First-principles data

Compound, Symmetry, Method, Remark, "E_mix (ref. WTiO4 and WHfO4, both P-421m) [meV per atom]"
ordered WHf0.5Ti0.5O4, Cmm2, AM05, doubtful: it includes the strain energy of another functional's geometry, -0.631